Computed values

Crystal  Space group  Functional  Lowest optical phonon at the zone centre (negative if imaginary) [cm⁻¹]  Mean electronic relative permittivity  Long-wavelength refractive index (mean over directions)
layered LiRhO2  R-3m  DFT (PBE)  115.2  7.433  2.726